Computed values

## TaMn2Ge (Fm-3m), (110) facet, 6.2 Å film
DFT-PBEsol results
net spin moment: 0.67 μB/atom

## In2AlNP2 (Imm2), (010) facet, 3.9 Å film
DFT-HSE06 results
E_vac − E_CBM: 3.57 eV

## MnZnCr3AlSe8 (R3m)
DFT-PBEsol results
formation enthalpy: -0.56 eV/atom

## Ni7AgB4 (Immm), close pair
DFT-r2SCAN results
minimum distance between the two silver atoms: 2.520 Å